Computed values

an O vacancy holding one H in amorphous Ga-Zn oxide (Ga:Zn = 5:1), charge 0, with H bonded to Ga at 1.71 Å, Ga at 1.84 Å, and 2.47 Å from the nearest O
functional: r2SCAN meta-GGA
remark: a learned potential made the glass
H Bader charge: -0.44 e

H at an interstitial site in amorphous Ga-Zn oxide (Ga:Zn = 1:5 at. ratio), charge 0, H coordinated by 2 Zn (1.69 Å, 1.70 Å), nearest-neighbour O of H at 2.44 Å
functional: r2SCAN meta-GGA
remark: a learned potential made the glass
H Bader charge: -0.30 e

hydrogen interstitial (H_i) in a-InGaZnO$_{4}$ quenched at a rate of 3 K/ps, charge 0, H coordinated by 2 Zn (1.81 Å, 1.94 Å), nearest-neighbour O of H at 2.32 Å
functional: r2SCAN meta-GGA
remark: a learned potential made the glass
H Bader charge: -0.20 e

AlN in P63mc, interstitial H at the I2 stacking fault on (0001), charge +1
functional: r2SCAN meta-GGA
hydrogen Bader net charge at the most energetically favourable site within the fault: 0.39 e
shortest interatomic distance from H at its lowest-energy position in the fault: 1.036 Å
Bader charge of H far from the fault: 0.22 e
H nearest-neighbour distance far from the fault plane: 1.008 Å